amorphous In-Ga-Zn oxide (In:Ga:Zn = 1:1:4), O atom (bonded to 1 Ga and 3 Zn; 2.79 Å from the defect) at an O vacancy with one H 2.9 Å away (charge -1; as H on metal; the missing O was bonded to 4 Zn; the metals nearest to the vacant site are Zn at 1.1 Å, Zn at 1.6 Å, Zn at 2.2 Å, Zn at 3.2 Å and Zn at 3.3 Å) by r2SCAN (remark: not checked against measurements; a learned potential made the glass; metals trap two of the electrons, and in HSE06 such forms are almost never as stable as charge +1; includes a lasting rearrangement of the glass; without the cell's charged background, about 0.2 eV higher per unit of positive charge; with the core hole its sign may differ) => initial-state contribution to the O 1s binding energy shift from the average over O atoms in the defect-free film 0.31 eV, initial-state ΔBE(O 1s) vs. the same atom without the defect 0.33 eV